With DFT (r2SCAN), we obtain for Hf6MnTe2 [P-62m, #189] a shortest Hf–Mn distance of 2.59 Å and a shortest Hf–Te distance of 2.97 Å. With DFT (r2SCAN), we obtain for Fe3Ni2 [Pmna] a shortest Fe–Ni distance of 2.31 Å and a Fe–Fe nearest-neighbor distance of 2.46 Å. With DFT (r2SCAN), we obtain for TiNi4Ir [C2/m, #12] a shortest Ni–Ir distance of 2.51 Å, a Ni–Ni nearest-neighbor distance of 2.51 Å and a shortest Ti–Ni distance of 2.55 Å. With DFT (r2SCAN), we obtain for K3CaMg2H9 [P-3m1, #164] a shortest Mg–H distance of 1.95 Å, a shortest Ca–H distance of 2.21 Å and a shortest K–H distance of 2.86 Å. With DFT (r2SCAN), we obtain for HfPtAu [I4mm] a shortest Hf–Pt distance of 2.80 Å and a shortest Pt–Au distance of 2.82 Å. With DFT (r2SCAN), we obtain for RbNaF2 [P4/nmm] a shortest Na–F distance of 2.18 Å and a shortest Rb–F distance of 2.71 Å. Calculations on Zr3Nb2Ge3 [P6_3/mcm, #193] with DFT (r2SCAN) yield a Nb–Nb nearest-neighbor distance of 2.72 Å and a shortest Zr–Ge distance of 2.73 Å. With DFT (r2SCAN), we obtain for La12MgCu5 [Immm, #71] a Cu–Cu nearest-neighbor distance of 2.55 Å, a shortest La–Cu distance of 2.92 Å and a shortest La–Mg distance of 3.58 Å. Calculations on Se2F [P1] with r2SCAN+rVV10 yield a shortest Se–F distance of 1.89 Å and a Se–Se nearest-neighbor distance of 2.29 Å. With DFT (r2SCAN), we obtain for Zr6RuIn [R-3, #148] a shortest Zr–Ru distance of 2.71 Å and a shortest Zr–In distance of 3.16 Å. Calculations on Ba2YIn2Bi4 [C2/m, #12] with r2SCAN+rVV10 yield a shortest In–Bi distance of 2.96 Å, a shortest Y–Bi distance of 3.19 Å and a shortest Ba–Bi distance of 3.60 Å. With DFT (r2SCAN), we obtain for GdScO3 [R-3c] a shortest Sc–O distance of 2.08 Å and a shortest Gd–O distance of 2.23 Å. With DFT (r2SCAN), we obtain for LiNpBe2H8 [P-3m1, #164] a shortest Be–H distance of 1.40 Å, a shortest Li–H distance of 1.88 Å and a shortest Np–H distance of 2.25 Å. With r2SCAN+rVV10, we obtain for C17H13CuN3O6 [C2, #5] a shortest N–Cu distance of 1.98 Å. With DFT (r2SCAN), we obtain for Ti2GeH [I4/mcm] a shortest Ti–H distance of 1.91 Å and a Ge–Ge nearest-neighbor distance of 2.61 Å. With DFT (r2SCAN), we obtain for LiTl3Te2S6 [C2/m, #12] a shortest Te–S distance of 2.65 Å, a shortest Li–S distance of 2.67 Å and a shortest Tl–S distance of 3.14 Å.